Calculated properties

formula  space group  system  theory  remark  result
ZrTi3O8  C222  -  rigid-ion Morse (force field)  -  V/N 12.1 A^3/atom
monoclinic Al3In2NAs4  Cm  -  PBE  -  V/N 22.7 A^3/atom
rhombohedral ordered CoGe0.25Si0.75  R3  -  PBE  -  V/N 11.3 A^3/atom
rutile-type SiO2  -  -  rigid-ion Morse (force field)  doubtful  total energy with respect to the C2/c structure 276.7 meV per atom
IrIn6Si2O8  Fm-3m  -3.6% biaxial strain in the (001) plane  SevenNet-0 (machine-learned potential)  -  E_strain 10.24 meV per atom; mean biaxial stress (tension positive) -2.709 GPa
SnSi11  C222  at 12 GPa  SCAN  -  DOS within ~0.4 eV of E_F 0.327 states/eV per atom
ZrMoN2  P4/mmm  -  MACE-MPA-0 (machine-learned potential)  -  isotropic shear modulus μ (Hill approximation) 91.30 GPa; VRH Young's modulus 247.3 GPa; second-order elastic constant C11 395.8 GPa; second-order elastic constant C12 289.8 GPa; second-order elastic constant C13 155.2 GPa; second-order elastic constant C33 553.1 GPa
SnSi2  P6/mmm  -  PBEsol  -  V/N 19.5 A^3/atom